Simulation summary

In_Hf in monoclinic HfO2 (P2_1/c, monoclinic) was studied in r2SCAN, where its nearest-neighbour In–O distance, charge state +1 equals 2.08 Å, its In dopant offset from the lattice site at q = +1 equals 0.14 Å, its nearest-neighbour In–O distance, charge state 0 equals 2.11 Å, its In dopant offset from the lattice site at q = 0 equals 0.12 Å, its nearest-neighbour In–O distance, charge state -1 equals 2.11 Å and its In dopant offset from the lattice site at q = -1 equals 0.05 Å.
In_Si in orthorhombic Si2ON2 (Cmc2_1, orthorhombic) was studied in r2SCAN, where its nearest-neighbour In–O distance, charge state 0 equals 1.95 Å, its In dopant offset from the lattice site at q = 0 equals 0.36 Å, its nearest-neighbour In–O distance, charge state -1 equals 1.96 Å, its In dopant offset from the lattice site at q = -1 equals 0.22 Å, its nearest-neighbour In–N distance, charge state -3 equals 2.12 Å and its In dopant offset from the lattice site at q = -3 equals 0.71 Å.
Within r2SCAN, In_Si in tetragonal HfSiO4 (I4_1/amd, tetragonal) (remark: this charge state isn't settled) is found to have a nearest-neighbour In–O distance, charge state -1 of 1.93 Å, an In dopant offset from the lattice site at q = -1 of 0.01 Å, a nearest-neighbour In–O distance, charge state -3 of 2.09 Å and an In dopant offset from the lattice site at q = -3 of 0.68 Å.
Within DD-RSH-CAM, In on Pb's site in tetragonal PbTiO3 (P4mm) is found to have a nearest-neighbour In–O distance, charge state +1 of 2.25 Å, an In dopant offset from the lattice site at q = +1 of 0.21 Å, a nearest-neighbour In–O distance, charge state -1 of 2.57 Å and an In dopant offset from the lattice site at q = -1 of 0.09 Å.
Within HSE06, In_Ti in rutile TiO2 is found to have a nearest-neighbour In–O distance, charge state +1 of 2.01 Å, an In dopant offset from the lattice site at q = +1 of 0.32 Å, a nearest-neighbour In–O distance, charge state 0 of 2.09 Å, an In dopant offset from the lattice site at q = 0 of 0.06 Å, a nearest-neighbour In–O distance, charge state -1 of 2.10 Å and an In dopant offset from the lattice site at q = -1 of 0.01 Å.
In_Li in ferroelectric LiNbO3 (R3c, rhombohedral) was studied in r2SCAN, where its nearest-neighbour In–O distance, charge state +2 equals 2.07 Å and its In dopant offset from the lattice site at q = +2 equals 0.11 Å.